Computed values

formula, space group, case, functional, remark, result
Ru2Al3, I4/mmm, "Sc migration by the vacancy mechanism, on Ru's site, paired with a vacancy of Ru", RPBE on r2SCAN geometries, the same calculation in r2SCAN missed its lab check; a structure wasn't relaxed in its final electronic state; an upper bound, extrinsic diffusion activation energy (fixed vacancy concentration) 2.48 eV
the reaction Ni(CO)4* → Ni(CO)3* + CO* on Ni-terminated δ-Ni2Si(100) (axes b < a < c) precovered with 5.7 CH3 per nm², -, 1.05 nm² cell, harmonic transition-state theory on optB88-vdW//rev-vdW-DF2, "the same calculation in rev-vdW-DF2 missed its lab check on clean surfaces' barriers; the layer rearranges into a higher form than its reference, and a lower one may exist; it may split as it lands; the saddle is mainly another motion than the bond's breaking; may be too fast, as any rise to the separated fragments isn't counted", log10 of the forward rate coefficient in s⁻¹ at 200 °C 8.6; log10 of the forward rate coefficient in s⁻¹ at 300 °C 9.2; log10 of the forward rate coefficient in s⁻¹ at 400 °C 9.6
substitutional Ir at the Zr site 4.3 Å below the Si-terminated ZrSi₂(021) surface, -, cell axes ordered c < a < b, BEEF-vdW on rescaled rev-vdW-DF2 geometries, the same calculation in rev-vdW-DF2 missed its lab check on pure metals, reaction energy ΔE for host + Ir(s) → Ir-substituted host + Zr(s) 2.86 eV; segregation energy ΔE_seg referenced to a like site 4.6 Å beneath the surface (negative values favour this site) 0.14 eV
polar Pca2₁ Hf₀.₂₅Zr₀.₇₅O₂ containing Mg on 3.12% of cation sites together with compensating O-site vacancies on 1.56% of O sites, -, "stress-free, one Zr₂₄Hf₇MgO₆₃ SQS, monodomain, 1 = long axis, 3 = polarization direction with fluorite as the nonpolar reference", r2SCAN+rVV10, not checked against measurements, piezoelectric stress coefficient e33 -1.42 C/m2; piezoelectric stress coefficient e31 -1.47 C/m2; piezoelectric stress coefficient e32 -1.73 C/m2; piezoelectric stress coefficient e15 -0.23 C/m2; piezoelectric stress coefficient e24 0.69 C/m2
a-As₂Se₃, -, "reaction As-Se + H2 → As-H + H-Se of one molecule with one As-Se bond, at one 2.46 Å bond picked as typical, with the attacked As bonded to 3 Se, and the leaving Se to 1 Se and 1 As at an angle of 108° to the bond", PBE0-D3(BJ) on r2SCAN+rVV10 geometries, "barely checked against measurements; a learned potential made the glass; other bonds change too; probably about 0.2 eV too low, to judge by coupled cluster on molecules", relative TS energy ΔE_TS (w.r.t. the gas-phase reactant and guest-free glass) 1.88 eV; E_TS − E(lowest state of the molecule beside the bond) 1.50 eV
HfO₂ (hafnia), Pca2₁, "Hᵢ–Zr(Hf) center, charge -1, C1 symmetry, atom: the defect's H, with 2 Hf, 1 Zr and 5 O as neighbours", DFT-r2SCAN, -, on-site IFC along the stiffest principal axis (rest of the lattice fixed) 8.98 eV/Å²; self-force constant along the middle principal axis with the rest of the lattice frozen 6.51 eV/Å²; self-force constant along the softest principal axis with the rest of the lattice frozen 4.19 eV/Å²; decrease in harmonic zero-point energy on replacing hydrogen with deuterium 71 meV
Ti(CH₃)Cl₃/SiH₃N(CH₃)₂ thermal ALD process for TiSi₂ on Si-terminated C49 TiSi₂(021) (a < c < b setting), -, "doses: 10 Pa for 2 s then 100 Pa for 10 s, with 5 s purges", a mean-field microkinetic model on RPBE//rev-vdW-DF2 (worse than guessing on published processes), "this model missed its lab check; the model has no sink for the precursor's carbon, so any that stays limits growth; no growth of TiSi2; that may be false, as this functional puts deposition too far uphill", net Si growth per cycle at 400 °C 0.024 atoms/nm²; net Ti growth per cycle at 400 °C 0.00 atoms/nm²
polar Pca2₁ Hf₀.₅Zr₀.₅O₂ containing Lu on 6.25% of cation sites together with compensating O-site vacancies on 1.56% of O sites, -, "(001) film with ε_xx = ε_yy = -2% in the film plane, one Hf₁₅Zr₁₅Lu₂O₆₃ SQS supercell, homogeneous reversal via space group Pbcm, O atoms traversing the cation planes", DFT-r2SCAN, the same calculation in r2SCAN+rVV10 missed its lab check; real films switch at far lower fields, "intrinsic coercive field from the maximum slope of the switching path, forward 20.0 MV/cm; E_c,int from the path's maximum slope, backward direction 18.9 MV/cm"